Calculated properties

Cu$_{2}$MgGeSe$_{4}$ [No. 121]
functional: an optimally tuned hybrid with spin-orbit coupling
calculated bandgap energy: 1.29 eV